Simulation summary

## gaseous Se(NH2)(NEt2), name: amido(diethylamido)selenium
ωB97X-D3(BJ) results
q_Hirshfeld(Se): 0.15 e
Hirshfeld fragment charge of the amide (NH2) ligand: -0.06 e
q_Hirshfeld(NEt2): -0.09 e